According to evGW0@r²SCAN, BiCuO2 (P63/mmc, No. 194) (fixed YCuO2 cell) has a calculated direct band gap of 2.259 eV. According to SevenNet-0 (machine-learned potential), Rb3Cd2Cl7 (I4/mmm) has a lowest zone-center optical phonon frequency (negative if imaginary) of 22.56 cm-1. According to HSE12s, Zr2CuSn (P4/mmm, No. 123) (fixed Ti2CuSn cell) (remark: without LO-TO splitting) has a highest optical phonon frequency at Γ of 304 cm-1. At the HSE06 level, Al3PAs2 (P3m1, No. 156) (uniaxial strain ∥ [1-100]: +1%) shows a calculated direct band gap of 2.960 eV. At the PET-MAD-S 1.6 (machine-learned potential) level, CsTl2NbSe4 (I-42m, No. 121) shows an isotropic shear modulus μ (Hill approximation) of 5.45 GPa, a VRH Young's modulus of 14.91 GPa, a C11 of 45.24 GPa, a C12 of 9.56 GPa, a C13 of 6.32 GPa and a C33 of 35.71 GPa. According to PET-OMAD-S (machine-learned potential), TiVRu2 (P4/mmm, No. 123) has a polycrystalline shear wave velocity of 3.210 km s⁻¹ and an elastic-constant Debye temperature TD of 448.3 K. According to r²SCAN, MgYSn2 (P4/mmm, No. 123) has a length of lattice vector a of 4.754 Å, a c-axis length of 4.363 Å, a mass per unit volume of 5.904 g cm⁻³, an average nearest-neighbor distance of 3.226 Å, a minimum first-shell distance around Sn of 3.226 Å and a d_max from Sn to its first coordination shell of 3.362 Å. According to PBEsol, Ba2Sb (I4/mmm, No. 139) (uniaxial strain ∥ [110]: -1.5%) (remark: doubtful) has a N(E) within ~0.2 eV of EF of 0.697 states/eV per atom.